{"formula": "Ni₂RbF₆", "sg": "C2/c, #15", "xc": "PBE+U", "calculated lowest unoccupied minus highest occupied band energy on the Brillouin-zone sampling grid (can exceed the band gap, 0 if smaller than 0.1 eV) [eV]": 1.55}